Simulation summary

At the DFT (r2SCAN) level, Ba4InBi in C2/c shows a net magnetic moment of 0.14 μB/atom.
According to hybrid DFT (HSE06), CdPd2(PO4)2 in Fddd has a calculated band gap of 2.63 eV.
At the DFT (r2SCAN) level, Y3O3S in R-3 shows a gap slope with pressure of 25.5 meV/GPa, a calculated gap slope with log volume of -2.86 eV, a calculated least direct gap slope with log volume of -2.51 eV and a hydrostatic bulk modulus of 112 GPa.
According to hybrid DFT (HSE06), BaZrSe3 in Pm-3m has a calculated least direct gap of 1.16 eV, a calculated band gap with spin-orbit coupling of 0.58 eV and a calculated least direct gap with spin-orbit coupling of 0.97 eV.